Computed values

| Formula | Space group | Theory | Shear modulus [GPa] | Young's modulus [GPa] |
|---|---|---|---|---|
| InCu4Gd | #216 | GGA-PBE | 48.5 | 125 |